Simulation summary

Crystal & System & Method & Remark & Result \\
\hline
Ce-substituted Pca2₁ ZrO$_{2}$, 12.5% of cation sites & unstressed, disorder represented by a single Zr$_{28}$Ce$_{4}$O$_{64}$ quasirandom cell & LDA & - & mean strain-clamped static permittivity, electronic plus ionic 27.8; long-axis (a) static dielectric constant, strain-clamped 23.3; static dielectric constant along b at fixed strain 28.8; κ along the polar axis c (static, fixed strain) 31.3 \\
bare Mo(110) & reaction InMe3 → InMe2* + Me* (InMe3 = trimethylindium) at a full inhibitor layer of butanethiol (bound by BuSH → C4H9S* + ½ H2; 5.9 per nm²), 1.54 nm² cell, gas at 10 Pa & transition-state theory on rev-vdW-DF2//r²SCAN+rVV10 & not checked against measurements; a higher saddle may lie on the way; from a constrained structure, not a true saddle; the inhibitors move aside, over an unknown barrier; the product can fall back, so it assumes a further step that takes 1 s; with estimated vibrations & log10(r$_{net}$ / s⁻¹) per site at 150 °C, competing reactions neglected -31.5; log10(r$_{net}$ / s⁻¹) per site at 250 °C, competing reactions neglected -28.3; log10(r$_{net}$ / s⁻¹) per site at 350 °C, competing reactions neglected -26.1 \\
gaseous [MoF4]2 & - & PBE0-D3(BJ) & a ground state's spin is unsure & molecular dipole 0.01 D; E(HOMO) -7.79 eV; theoretical ΔE$_{HOMO}$-LUMO 4.39 eV; zero-point correction 47.1 kJ mol⁻¹; standard molar entropy at 298 K 510 J/(mol K); calculated harmonic wavenumber of the strongest IR absorption band 720 cm-1 \\
SiO$_{2}$/Si(001) (model 2) & O atom (bonded to 2 Si at 1.62 to 1.64 Å with an angle of 145°; 3.4 Å from the defect's centre; 1.4 Å into the amorphous SiO2 from the interface) at a Si dangling bond (backed by three Si, a model of the Pb1 centre) (charge 0; spin moment 1 μB; 1.1 Å into the Si from the interface) in a stack & PBEsol ΔSCF on HSE06 geometries & atoms' shifts narrowly missed their lab check; one small model of the interface & initial-state contribution to the O 1s core-level shift relative to the mean line position inside defect-free amorphous SiO$_{2}$ 0.19 eV; O 1s final-state shift, referenced to the mean peak position in the interior of the pristine amorphous SiO$_{2}$ -0.56 eV \\